crystal	symmetry	case	method	remark	result
bare Ru(0001) versus AlN(0001), with NH2 on three in four of the top Al atoms and NH3 on the rest	-	initial uptake of tricarbonyl(trimethylenemethane)ruthenium after the inhibitor butanal (100 Pa; a full layer wherever it stays), precursor at 10 Pa	transition-state theory on optB88-vdW//r²SCAN+rVV10 (no better than guessing on published processes)	r2SCAN+rVV10 missed its lab check on sticking probabilities; first steps on ideal surfaces, not a film's selectivity; this approach missed its lab check on selectivity; uptake on AlN is rough; uptake on Ru(0001) may be too high	log10 of the Ru(0001)/AlN uptake rate ratio at 150 °C 7.5; log10 of the Ru(0001)/AlN uptake rate ratio at 250 °C 5.8; log10 of the Ru(0001)/AlN uptake rate ratio at 350 °C 4.6
IrO + Br⁺ dissociation channel of isolated IrOBr⁺	-	-	ωB97M-V//ωB97X-D3(BJ)	not checked against measurements; unsure, as CCSD(T) disagrees; a ground state's spin is unsure	D(0 K) 5.20 eV
amorphous Si$_{3}$N$_{4}$ surface with 4.3 NH$_{2}$ nm⁻² and 4.3 NH nm⁻²	-	reaction [C5HF6O2]* + HfCp(NMe2)3 → NMe2* + [C5HF6O2]Hf(C5H5)(NMe2)2 (HfCp(NMe2)3 = (cyclopentadienyl)tris(dimethylamido)hafnium) at a full inhibitor layer of hexafluoroacetylacetone (enol) (bound by Hhfac + NH2* → C5HO2F6* + NH3; 1.7 per nm²), less one molecule per cell,, 1.16 nm² surface unit cell, gas-phase pressure of 10 Pa	transition-state theory on r²SCAN+rVV10	not checked against measurements; a higher saddle may lie on the way; from a constrained structure, not a true saddle; its edge-sharing tetrahedra may be unusually reactive; one patch of a glass that a learned potential made; other bonds change too; the slab has a lower form; with estimated vibrations	log10 of the net turnover frequency in s⁻¹ at 150 °C, neglecting competing reactions -17.9; log10 of the net turnover frequency in s⁻¹ at 250 °C, neglecting competing reactions -15.3; log10 of the net turnover frequency in s⁻¹ at 350 °C, neglecting competing reactions -13.5
CH$_{2}$CCH(ads) → CHCCH(ads) + H(ads) on the Rh(211) surface	-	-	harmonic transition-state theory on r²SCAN+rVV10//rev-vdW-DF2	the same calculation in rev-vdW-DF2 missed its lab check on barriers; the slab's lower magnetic state isn't used	log10 of the forward rate constant in s⁻¹ at 200 °C 7.9; log10 of the forward rate constant in s⁻¹ at 300 °C 8.9; log10 of the forward rate constant in s⁻¹ at 400 °C 9.5; 300 °C reverse rate constant per site at unit coverages, log10(k/s⁻¹) 6.3
InGaZnO$_{4}$ in a low-density amorphous state at 4.75 g/cm³	-	24 Ga atoms, quenched structure 8, no defects	LAK on r²SCAN geometries	such values missed their lab check; a learned potential made the glass	absolute gallium-71 quadrupolar coupling C_Q averaged over all gallium atoms 17.6 MHz; magnitude of the ⁷¹Ga quadrupole coupling constant C_Q averaged over the 23 atoms with 4 O nearest neighbors 17.3 MHz
O(2×1)/Mo(110) with threefold-hollow adsorption at θ_O = 0.5	-	B atom (in BH2; bonded to 2 H, and to O of the surface) of reacted B2H6 (split into B2H5 (on Mo and O) and H (on Mo)), adsorbed at a surface density of 0.89 × 10¹⁴ per cm²	r²SCAN on r²SCAN+rVV10 geometries	other products may be lower	Bader charge on B in the ground state 1.94 e; Q$_{Bader}$ of B (final state, incl. core-hole charge) 0.50 e; extra electrons in the adsorbate's Bader volumes with the core hole relative to the ground state (overestimate of charge transfer) 0.76
the reaction ScCl* → Sc* + Cl* on Sc/Si-terminated ScSi(010) (axes c < a < b)	-	-	RPBE//rev-vdW-DF2	the program warned about an electronic state	E$_{TS}$ − E$_{IS}$, with the adsorbed reactant as initial state 0.75 eV
unmodified copper (100)	-	ordered monolayer of the phosphonic acid C10H6F17O3P (R-PO(OH)2 → RPO3H* + ½ H2, R = 1H,1H,2H,2H-perfluorodecyl)	r²SCAN+rVV10 on rev-vdW-DF2 geometries	not checked against measurements; a small difference, which magnifies errors	reaction energy per additional molecule as coverage goes from 2.25 to 2.63 nm⁻² (negative if favourable) -3.1 eV; reaction energy per additional molecule as coverage goes from 2.63 to 3.16 nm⁻² (negative if favourable) -2.2 eV
extra Al atom in PSG with P:Si = 1:8	-	q = 0 e, averaged over the simulation cells	HSE06 on r²SCAN geometries	not checked against measurements; the glass is a bond-switching model; a saddle is unconfirmed; charge or spin leaves the guest in some cells; a lower path may be missing	E$_{m}$ for migration 10 Å away from the lowest-energy site 6.17 eV
SiCl$_{2}$CH$_{3}$ surface species on a NiSi$_{2}$(111) slab with silicon termination	-	-	RPBE//rev-vdW-DF2	the same calculation in rev-vdW-DF2 missed its lab check	formation energy ΔE$_{f}$ with respect to gaseous CH$_{4}$, SiH$_{4}$, HCl and H$_{2}$ -1.36 eV
an intermediate of the gas-phase ligand exchange ZrCl4 + AlI3 → ZrCl3I + AlClI2	-	singlet, with both the old and the new bonds	PBE0-D3(BJ)//ωB97X-D3(BJ)	not checked against measurements	relative enthalpy at 298 K (vs. separated reactants) -75.3 kJ/mol
amorphous In-Ga oxide (In:Ga = 2:1)	-	O atom (bonded to 1 In and 2 Ga; to 2 In and 2 Ga without the defect; 3.35 Å from the defect) at an O vacancy holding one H (charge -1; as H on metal; the missing O was bonded to 3 In and 1 Ga; nearest metals In at 1.7 Å, Ga at 2.2 Å, In at 2.2 Å, Ga at 2.5 Å and Ga at 3.5 Å)	LAK on r²SCAN geometries	such values missed their lab check; a learned potential made the glass; metals trap two of the electrons, and in HSE06 such forms are almost never as stable as charge +1	¹⁷O quadrupolar coupling constant C_Q 4.75 MHz
the aqueous half-reaction [Cu(C5H7O2)(H2O)4]⁺ + e⁻ ⇌ [Cu(C5H7O2)(H2O)] + 3 H2O	-	ligand, in any protonation state: acetylacetonate	r²SCAN-D4/SMD//B3LYP-D4 with no outer waters and a literature proton hydration energy	the same calculation in ωB97M-V/SMD missed its lab check; the method's mean absolute error on like measurements is 0.26 V	standard reduction potential E° versus the standard hydrogen electrode -0.26 V
oxidation of the Ge–H bond in the SiGe cluster model Ge(SiH$_{3}$)$_{2}$F–H by H$_{2}$O$_{2}$ in aqueous solution	-	microsolvated by 3 additional H2O, c(etchant) = 1 mol/L, oxidation in multiple steps	ωB97M-V/SMD//B3LYP-D4	this method missed its lab check; probably too high, as this functional overestimates saddles with a long O-O bond; ωB97M-V's barriers for Ge and SiGe are far above those from measured etch rates	largest free energy barrier at 25 °C measured from the reactants or any preceding minimum 141.3 kJ/mol; log₁₀(k$_{TST}$/s⁻¹) per bond (25 °C, [etchant] = 1 M) -12.0; decimal logarithm of the second-order Eyring rate coefficient per bond in dm³ mol⁻¹ s⁻¹ at 25 °C and infinite dilution -12.0
dissociation of an isolated ZnCl$_{2}$(CO) molecule into ZnCl(CO) and Cl⁻ upon capture of a free electron	-	-	PBE0-D3(BJ)//ωB97X-D3(BJ)	not checked against measurements; a ligand is only loosely held, with no true bond	thermochemical threshold at 0 K 0.89 eV
β-Ga2O3	C2/m	Mn on Ga's site, charge +1, spin 3/2, on the Ga site with 6 O at a mean 2.00 Å, about Cs symmetry, nucleus: Ga with 4 O at 1.82 to 1.89 Å, 3.31 Å from the atom with the most spin	HSE06	-	⁶⁹Ga quadrupole coupling constant 17.3 MHz; EFG asymmetry parameter η 0.33; Voronoi atomic spin population ρ 0.003 electrons; local s-channel spin population (PAW-sphere projection) 0.001 electrons; atomic p spin population ρ$_{p}$ (PAW sphere) 0.002 electrons